Relaxed structures from a DFT study of the reaction SiHCl3* → SiHCl2* + Cl* on Si-terminated tetragonal MoSi2(112) precovered with 4.0 PF3 per nm²

They can include metastable forms and reference structures, such as a clean host or a free molecule. Learned potentials proposed many of the starting structures, and made any amorphous part.

A slab (F15Mo24P5Si60), relaxed in rev-vdW-DF2 with the first 48 atoms held:
104
Lattice="12.8556 0 0 -3.222 9.6417 0 0 0 27.5" pbc="T T F"
Si 3.178 3.18 6
Si 9.606 3.18 6
Si -0.039 6.394 6
Si 6.389 6.394 6
Si 3.172 9.608 6
Si 9.6 9.608 6
Si 5.609 2.397 6.673
Si 12.036 2.397 6.673
Si 2.392 5.611 6.673
Si 8.82 5.611 6.673
Si -0.825 8.825 6.673
Si 5.603 8.825 6.673
Mo 1.581 1.583 7.321
Mo 8.009 1.583 7.321
Mo 4.793 4.797 7.321
Mo 11.22 4.797 7.321
Mo 1.576 8.011 7.321
Mo 8.004 8.011 7.321
Si 3.982 0.769 7.968
Si 10.41 0.769 7.968
Si 0.765 3.983 7.968
Si 7.193 3.983 7.968
Si 3.977 7.197 7.968
Si 10.404 7.197 7.968
Si 3.196 3.199 8.641
Si 9.624 3.199 8.641
Si -0.02 6.413 8.641
Si 6.407 6.413 8.641
Si 3.191 9.627 8.641
Si 9.619 9.627 8.641
Mo 5.597 2.385 9.289
Mo 12.024 2.385 9.289
Mo 2.38 5.599 9.289
Mo 8.808 5.599 9.289
Mo -0.836 8.813 9.289
Mo 5.591 8.813 9.289
Si 1.57 1.571 9.937
Si 7.997 1.571 9.937
Si 4.781 4.785 9.937
Si 11.209 4.785 9.937
Si 1.564 7.999 9.937
Si 7.992 7.999 9.937
Si 4 0.787 10.609
Si 10.428 0.787 10.609
Si 0.784 4.001 10.609
Si 7.212 4.001 10.609
Si 3.995 7.215 10.609
Si 10.423 7.215 10.609
Mo 3.178 3.192 11.263
Mo 9.628 3.155 11.29
Mo -0.014 6.4 11.288
Mo 6.389 6.422 11.342
Mo 3.189 9.604 11.296
Mo 9.588 9.622 11.312
Si 5.603 2.409 11.825
Si -0.822 8.821 11.832
Si 5.53 8.859 11.799
Si 12.021 2.426 11.859
Si 2.401 5.601 11.93
Si 8.832 5.583 11.888
Si 1.653 1.564 12.634
Si 8.135 7.966 12.598
Si 8.039 1.565 12.698
Si 4.75 4.756 12.71
Si 11.246 4.779 12.72
Si 1.598 7.98 12.668
Mo 0.814 4.017 13.136
Mo 4.021 0.795 13.158
Mo 7.234 3.976 13.15
Mo -2.388 7.215 13.159
Mo 4.005 7.237 13.282
Mo 10.482 0.86 13.36
Si 9.592 3.207 13.841
Si 3.249 3.12 13.864
Si -0.023 6.313 13.9
Si -3.16 9.478 13.916
Si 3.145 9.548 13.878
Si 6.378 6.106 13.991
Si 6.159 8.376 14.035
Si -0.223 2.18 14.299
Si 5.916 2.201 14.335
Si -0.462 8.629 14.322
Si 9.118 5.486 14.427
Si 2.479 5.32 14.542
P 10.225 0.951 15.702
P 3.787 6.999 15.715
F 8.797 1.152 16.361
F 4.745 8.139 16.424
F 10.95 2.058 16.609
F 2.533 7.481 16.579
F 7.467 9.367 16.602
P 5.593 2.056 16.68
F 4.438 5.872 16.653
P -1.09 8.784 16.684
F 2.232 0.648 17.128
F 4.355 2.845 17.225
P 9.368 4.869 17.274
F 10.84 5.487 17.335
F -2.49 8.438 17.305
F 5.389 0.684 17.412
F 6.711 2.688 17.578
F 8.552 6.145 17.759
F -0.145 8.131 17.75
F 9.423 4.127 18.69
